Computed values

Crystal	Space group	Theory	Theoretical density [g/cm3]	E_hull (compound itself excluded from the hull) [meV/atom]
SrSmGaO4	Pna21	rev-vdW-DF2	6.71	36